Crystal & System & Theory & Remark & Result \\
\hline
a-SiO$_2$ terminated by OH at an areal density of 4.1 nm⁻² & band of the bend of OH bonded to Si (the lower in wavenumber of 2 such; one mode per cell) at the reacting site before the step O-H* + O-Hf(NEtMe)3* → (O)2Hf(NEtMe)2* + HNEtMe (earlier: Hf(NEtMe)4 binds at O-H and loses NEtMe as HNEtMe), supercell cross-section 1.5 nm² & DFT (PBEsol) & not checked against measurements; one small patch, and a learned potential made the glass; rough, from few k-points & infrared intensity (per cell, summed over both in-plane directions) 480 km/mol \\
otherwise H-covered Si(001)-2×1 & band of the antisymmetric N-H stretch of NH2 bonded to Ge (one mode per cell) at the reacting site after the step NH3(g) → NH2* + H* (at the two atoms of one dimer (bare Ge and bare Ge)), 2.4 nm² cell & rev-vdW-DF2 & not checked against measurements; the product may have lower forms & infrared intensity (per cell, field normal to the surface) 0.0 km/mol \\